DFT results

Compound & Symmetry & System & Theory & Remark & ΔE$_{sub}$ [eV] \\
\hline
manganese aluminum boride MAB phase & Cmmm & Pd on the Mn site (Pd$_\text{Mn}$), 1 in every 10 substituted & GGA-PBEsol & - & 1.6 \\
SbScSe$_2$Te & - & S on the Te site (S$_\text{Te}$) (next to 3 Sb) in a sheet, 1 in every 6 substituted & vdW-DF3-opt2 & doubtful: it includes the strain energy of another functional's geometry & -0.5 \\
MgAu5Bi & P4/mmm & Ag substituting for Au (12-fold site), 1 in 20 & r²SCAN & - & 0.2 \\
Cu$_2$GeS$_3$ (copper germanium sulfide) & Imm2 & Se on the S site (Se$_\text{S}$) (next to 3 Cu and 1 Ge), 1 in every 15 substituted & HSE & - & 0.3 \\
gahnite (zinc aluminate) & - & Ru on the Zn site (Ru$_\text{Zn}$), 1 in every 4 substituted & r²SCAN & - & 5.1 \\
Chevrel-phase Mo$_3$Te$_4$ & - & Cd on the Mo site (Cd$_\text{Mo}$), 1 in every 12 substituted & optB88-vdW & doubtful: it includes the strain energy of another functional's geometry & 1.2 \\
Al$_8$Mn$_5$ & R3m & Ni on the Al site (Ni$_\text{Al}$) (next to 8 Al and 4 Mn), 1 in every 16 substituted & GGA-PBEsol & doubtful & -0.5 \\
PPt$_3$Y & Pm & As on the P site (As$_\text{P}$), 1 in every 6 substituted & r²SCAN & - & 1.0 \\
BaMgF$_4$ (barium magnesium fluoride) & Cmcm & Au on the Mg site (Au$_\text{Mg}$), 1 in every 4 substituted & MS-B86bl & doubtful: it includes the strain energy of another functional's geometry & 8.9 \\
Au$_2$Ni$_7$ & P$\bar{3}$1m & Pt on the Ni site (Pt$_\text{Ni}$) (next to 6 Au and 6 Ni), 1 in every 21 substituted & PET-OMat-S (machine-learned potential) & - & 0.1 \\
AsNi$_5$Zr & P4/mmm & Ga on the As site (Ga$_\text{As}$), 1 in every 4 substituted & MS0 & doubtful: it includes the strain energy of another functional's geometry & 0.2 \\
MgZnSeTe & R3m & Sb substituting for Se, 1 in 7 & PET-OMat-S (machine-learned potential) & - & 2.6 \\
Hg2Zn3S3Se2 & R3m & Br substituting for Se (site 1 of 2), 1 in 8 & r²SCAN & - & 0.4 \\
F$_6$Li$_2$MgMn & R3 & Pb on the Li site (Pb$_\text{Li}$) (site 1 of 2), 1 in every 8 substituted & r²SCAN & - & 5.8 \\
YCu2BiO2Se2 & P4mm & P substituting for Se (site 1 of 2), 1 in 8 & DFT-LDA & doubtful: it includes the strain energy of another functional's geometry & 0.9 \\
O$_8$Si$_3$Zn$_2$ & C2/m & Cd on the Zn site (Cd$_\text{Zn}$), 1 in every 6 substituted & r²SCAN+D3(BJ)-ATM & - & 1.6 \\